DFT results

| Crystal | System | Theory | Remark | Result |
|---|---|---|---|---|
| Ge–Ge oxidation in GeH2(GeH3)–GeH3 (Ge cluster model) by HO2⁻(aq) | 2 further explicit waters, etchant at 1 mol/L, one-step oxidation | ωB97M-V/C-PCM//B3LYP-D4 | this method missed its lab check; ωB97M-V's barriers for Ge and SiGe are far above those from measured etch rates | maximum Gibbs energy rise from the reactants or any minimum to a later transition state at 25 °C 110.7 kJ mol⁻¹; base-10 logarithm of the per-bond Eyring rate in s⁻¹ at 25 °C and an etchant concentration of 1 mol L⁻¹ -6.6 |
| HF-induced Si-H bond rupture in the SiH2(GeH3)-H cluster of SiGe, with H3O⁺, in water | 3 further explicit waters, etchant at 1 mol/L, its parts already together, direct path with no adduct | ωB97M-V/C-PCM//B3LYP-D4 | this method missed its lab check | maximum Gibbs energy rise from the reactants or any minimum to a later transition state at 25 °C 111.2 kJ mol⁻¹; decadic logarithm of the Eyring–Polanyi rate per bond in s⁻¹ at 25 °C with the pre-formed etchant complex at 1 mol dm⁻³ -6.7 |